Computed values

With DFT-r2SCAN, we obtain for a neutral Mo-on-W antisite (site 3 of 3) in W3MoO12 [P4] (32-atom cell) a computed widest gap in the density of states around EF of 1.026 eV and a computed highest occupied to lowest unoccupied eigenvalue gap of 1.026 eV.
Calculations on Ga substituting for Al in AlAs [Cmc21] (under -1% of biaxial strain in the (10-10) plane, 1 in 16) with RPBE yield a computed widest gap in the density of states around EF of 1.678 eV and a computed highest occupied to lowest unoccupied eigenvalue gap of 1.678 eV. In the lab, undoped AlAs (F-43m) shows a band gap of 2.16 eV (approximate).
With DFT-PBE, we obtain for P substituting for Si (next to 3 Ge and 1 Si) in GeSi3 [R3m] (under +1.5% of biaxial strain in the (0001) plane ({111} on the underlying cubic axes), 1 in 21) (remark: doubtful: the k-points may have missed a band edge, or a crossing of bands) a computed widest gap in the density of states around EF of 0.502 eV.
Calculations on neutral antisite Te on the Se sublattice (site 2 of 3) in Ge2 Se1 Te1 [Cm, monoclinic] (36-atom supercell) with optB88-vdW yield a computed widest gap in the density of states around EF of 0.323 eV and a computed highest occupied to lowest unoccupied eigenvalue gap of 0.323 eV.